DFT results

When Pt4I3Br5 (P1, no. 1) is calculated with HSE06 (remark: doubtful: it includes the strain energy of another functional's geometry), the mixing enthalpy with respect to P21/c PtI2 and P21/c PtBr2 is 7.980 meV/atom.